Calculated properties

At the ωB97M-V//r2SCAN+rVV10 level, the reaction [CO2]H* + RuO4 → [CO2]ORuO2(OH)* at a full inhibitor layer of HCOOH (bound by HCOOH + OH* → CHO2* + H2O; 4.1 per nm²) on amorphous SiO2 with 4.1 OH per nm² (1.45 nm² cell) (remark: not checked against measurements; an unconfirmed saddle; one patch of a glass that a learned potential made; the slab has a lower form) shows an E_TS − E(separated reactants) of 0.48 eV and a ΔE‡ (from the adsorbed state) of 1.16 eV.